Pd2AgSb (Fm-3m); DFT-HSE06; calculated energy band gap: 0.00 eV
InGaAlVAs4 (Pm), +0.8% uniaxial strain along [100]; DFT-PBEsol; largest local magnetic moment (spin contribution): 1.770 μ_B; E<sub>strain</sub>: 0.324 meV atom⁻¹; uniaxial stress (+ tensile, − compressive): 0.532 GPa
triclinic TeSe<sub>3</sub>O (P1); DFT-r2SCAN (remark: without LO-TO splitting); highest phonon wavenumber at q = 0 (without LO–TO splitting): 686 cm^-1
orthorhombic tin(II) selenide (SnSe) (Fmm2), at a pressure of 2 GPa; rev-vdW-DF2; DOS near E<sub>F</sub> (about ±0.2 eV): 0.167 states/eV per atom; mean Fermi velocity ⟨v<sub>F</sub>⟩: 5.000 10⁵ m/s